Calculated properties

When PdMnAg$_{2}$Cl$_{6}$ (R3, #146) is calculated with HSE06, the computed band gap is 2.15 eV.

When Gd2SiO4(CO3) (P-1) is calculated with HSE06, the computed band gap is 6.77 eV.